Compound  Symmetry  Theory  Cell volume per atom [A^3/atom]
Ga2 Hg1 La1 Pd1  I-4m2, no. 119  hybrid DFT (HSE06)  21